Crystal, Space group, Case, Method, Cell parameter a [Å], Lattice constant b [Å], Cell parameter along the c axis [Å], Density [g cm⁻³], Average nearest-neighbor distance [Å], Shortest La–X distance (X in the first shell) [Å]
LaYNb2O8, C2, -0.5% uniaxial strain along [010], DFT (PBE), 7.343, 11.34, 5.232, 5.587, 1.970, 2.463